DFT results

| Compound | Space group | Method | Result |
|---|---|---|---|
| Sc$_{2}$Se$_{2}$S | C2/m | r²SCAN | highest polar LO phonon frequency 357 1/cm |
| MnCr2O4 | Fd-3m | PBEsol+U | strongest infrared line wavenumber 464 1/cm; maximum IR mode intensity 2960 km/mol; total integrated IR intensity 4584 km/mol; highest polar LO phonon frequency 675 1/cm |